Computed values

At the HSE06 hybrid DFT level, Fe on Ga's site next to Ge on Ga's site in β-Ga2O3 (space group C2/m) (charge 0, spin 2, on the Ga site with 4 O at a mean 1.84 Å and the Ga site with 6 O at a mean 2.00 Å, about C1 symmetry) shows a combined contribution of all iron atoms to the net spin magnetisation of 3.70 electrons, a combined contribution of all gallium atoms to the net spin magnetisation of 0.02 electrons, a combined contribution of all germanium atoms to the net spin magnetisation of 0.00 electrons and a combined contribution of all oxygen atoms to the net spin magnetisation of 0.28 electrons.